{"compound": "Al2Li3La", "space_group": "P6/mmm", "method": "r2SCAN+rVV10", "density of states N(E) averaged over approximately EF ± 0.2 eV [states/eV per atom]": 0.643}
{"compound": "In5CuNi2", "space_group": "Imm2", "system": "at a pressure of 4 GPa", "method": "N12", "density of states N(E) averaged over approximately EF ± 0.2 eV [states/eV per atom]": 0.421}
{"compound": "Mn7Fe2", "space_group": "P-62m", "method": "r²SCAN", "density of states N(E) averaged over approximately EF ± 0.2 eV [states/eV per atom]": 1.260}
{"compound": "hcp Fe", "space_group": "P63/mmc", "system": "+2% uniaxial strain along [1-100]", "method": "TM", "density of states N(E) averaged over approximately EF ± 0.2 eV [states/eV per atom]": 1.219, "Fermi-surface average of vF [10⁵ m/s]": 3.535, "elastic strain energy [meV/atom]": 6.284, "σ_uniaxial (tensile > 0) [GPa]": 9.898}
{"compound": "V4Si2CN", "space_group": "P-3m1", "method": "HSE", "density of states N(E) averaged over approximately EF ± 0.2 eV [states/eV per atom]": 0.433, "VRH shear modulus G [GPa]": 111.1, "Young's modulus (Voigt–Reuss–Hill average) [GPa]": 288.3, "elastic modulus C11 [GPa]": 316.1, "elastic modulus C12 [GPa]": 166.2, "elastic modulus C13 [GPa]": 204.0}
{"compound": "IrFe3Sc2", "space_group": "R-3m", "system": "↑↑↓ spin order", "method": "GGA-PBEsol", "density of states N(E) averaged over approximately EF ± 0.2 eV [states/eV per atom]": 1.234, "electron spin polarization in an energy window around EF [%]": -12.58, "maximum site-projected spin moment [μB]": 1.542, "ΔE vs. the FM-start solution [meV per Fe atom]": 96.69}
{"compound": "AlMn3V2", "space_group": "P4/mmm", "method": "BLYP", "remark": "doubtful", "density of states N(E) averaged over approximately EF ± 0.2 eV [states/eV per atom]": 0.842, "electron spin polarization in an energy window around EF [%]": -47.91, "maximum site-projected spin moment [μB]": 1.971}
{"compound": "YAgGa", "space_group": "C2/m", "method": "BEEF-vdW", "density of states N(E) averaged over approximately EF ± 0.2 eV [states/eV per atom]": 0.575}